DFT results

near-interface oxygen vacancy in a-SiO2/a-InGaZnO4, structural model 2, d = 0.4 Å from interface 1 into a-SiO2, first shell 2 In / 1 Si | HSE (remark: one site in one model; includes a wider rearrangement of the stack; this method missed its lab check) | U_eff (q = +1) -0.33 eV
clean C54 TiSi2(001) surface, F atom (in C4F3; bonded to C; one of 3 alike) of reacted hexafluorobutadiene (split into C4F3 (on Si and Ti) and 3 × F (on Ti)), adsorbate coverage of 0.64 per nm² | RPBE ΔSCF on r2SCAN+rVV10 geometries (remark: its lab check passed, but had no case like this; the thin slab distorts; the surface is metastable, as it has a lower form; other products may be lower) | BE(F 1s) relative to the Fermi edge with single-line experimental calibration 686.13 eV
gas-phase reaction Ni(acac)2 + H2 → NiH(acac) + Hacac, acac: acetylacetonato | ωB97M(2)//PBE0-D3(BJ) (remark: not checked against measurements; a ground state's spin is unsure) | ΔrH(298 K) 202.0 kJ mol⁻¹
O vacancy occupied by two H in amorphous In-Ga-Zn oxide with In:Ga:Zn = 3:1:2, averaged across sites, EF at the CBM, relative to half the O2 and half the H2 energies | DD-PBE0 (remark: a learned potential made the glass; not checked against measurements) | formation energy of the defect in the +2 charge state 2.76 eV | formation energy of the defect in the 0 charge state 3.86 eV